DFT results

[RPBE//rev-vdW-DF2] CH₂CH* ⟶ CH₂C* + H* at the Al-terminated (110) facet of γ-phase TiAl (remark: not checked against measurements): surface reaction energy ΔE, each adsorbate in its own cell = -0.35 eV
[rev-vdW-DF2] CH₂CNCH₂(ads) → CH₂CN(ads) + CH₂(ads) on Cu(111) (remark: not checked against measurements): surface reaction energy ΔE, each adsorbate in its own cell = 0.69 eV
[rev-vdW-DF2 on r2SCAN+rVV10 geometries] Si₂₂C₂₂O₃₃H₆₆ model of organosilicate glass (SiCOH) with a methyl-to-silicon ratio of 1, reaction Si-O + HF → Si-F + H-O of one molecule with one Si-O bond, for one reaction site picked to give a low-energy product, where O joining 2 Si at 135° is displaced from Si bonded to 3 O and 1 C, breaking a 1.63 Å bond (remark: the same calculation in r2SCAN+rVV10 missed its lab check on reaction energies; the glass is a bond-switching model): reaction energy ΔE referenced to the isolated molecule and the bare glass, negative if favorable = -0.78 eV
[rev-vdW-DF2] CH₃C* + O* → CH₂C* + OH* step on the (111) surface of Rh (remark: not checked against measurements): surface reaction energy ΔE, each adsorbate in its own cell = 0.52 eV
[rev-vdW-DF2] reaction tmeda* → CH3N(CH2)CH2CH2N(CH3)CH3* + H* on Al/Ni-terminated NiAl(110), tmeda: tetramethylethylenediamine (remark: not checked against measurements): surface reaction energy ΔE, each adsorbate in its own cell = 0.41 eV
[rev-vdW-DF2] B–Cl bond scission of BCl* to B* + Cl* over Mo(321) (remark: not checked against measurements): surface reaction energy ΔE, each adsorbate in its own cell = -0.77 eV
[r2SCAN+rVV10//rev-vdW-DF2] SiCl₂F* → SiClF* + Cl* on C49 TiSi₂(021) (Si-terminated, a < c < b setting) (remark: not checked against measurements): surface reaction energy ΔE, each adsorbate in its own cell = -0.61 eV
[r2SCAN+rVV10] Ru(0001) (clean surface), reaction [C3H8N]* + Hf(NMe2)4 → NMe2* + [C3H8N]Hf(NMe2)3* (Hf(NMe2)4 = tetrakis(dimethylamido)hafnium) at a full inhibitor layer of trimethylamine (bound by NMe3 → C3H8N* + ½ H2; 3.2 per nm²), in-plane cell area 1.57 nm² (remark: not checked against measurements): ΔE, separated reactants → adsorbed products = 0.61 eV
[rev-vdW-DF2//r2SCAN+rVV10] bare TiN(100), reaction InCp → C5H4In* + H* (by C-H scission, on the surface's metal atoms; InCp = (cyclopentadienyl)indium), 1.16 nm² cell (remark: not checked against measurements; its electronic state is in doubt): ΔE, separated reactants → adsorbed products = 0.35 eV
[optB88-vdW//rev-vdW-DF2] the reaction CH2OH* → CHOH* + H* on Si-terminated hexagonal MoSi2(10-11) (remark: not checked against measurements; the surface itself rearranges): surface reaction energy ΔE, each adsorbate in its own cell = 0.14 eV
[RPBE//rev-vdW-DF2] the reaction SiF3N(CH3)2* → N(CH3)2* + SiF3* on Ni-terminated δ-Ni2Si(100) (axes b < a < c) (remark: not checked against measurements): surface reaction energy ΔE, each adsorbate in its own cell = 0.00 eV
[optB88-vdW//r2SCAN+rVV10] W(110) (clean surface), reaction SiH3(NSi2H6) → Si3NH7* + H* + H* (in which further bonds part too), in-plane cell area 1.13 nm² (remark: not checked against measurements; other bonds change too; the path is probably at a poor site): ΔE, separated reactants → adsorbed products = -4.52 eV